Computed values

- clean TiN(100) surface, MoCl5 adsorbed on a full inhibitor layer of phenol (bound by phenol → C6H5O* + ½ H2; 5.6 per nm²), in-plane cell area 1.78 nm², pressure of the gas 10 Pa: transition-state theory on r2SCAN+rVV10 (remark: not checked against measurements; its electronic state is in doubt; the adsorbed precursor is ionized, so this holds only at about one per cell; with estimated vibrations) log10 of the equilibrium fractional coverage by the intact molecule, ignoring reactions (400 °C) -4.0
- amorphous HfO2 with 6.7 F per nm², MoOCl4 adsorbed, 1.19 nm² cell, gas at 10 Pa: transition-state theory on rev-vdW-DF2//r2SCAN+rVV10 (remark: not checked against measurements; one patch of a glass that a learned potential made; the slab has a lower form) log10 of the equilibrium fractional coverage by the intact molecule, ignoring reactions (250 °C) -2.2
- α-cristobalite SiO₂(101) surface with 4.9 Cl atoms per nm², RuO4 adsorbed, in-plane cell area 1.63 nm², pressure of the gas 10 Pa: transition-state theory on HSE06-D3(BJ)//r2SCAN+rVV10 (remark: not checked against measurements) log10 of the equilibrium fractional coverage by the intact molecule, ignoring reactions (250 °C) -7.8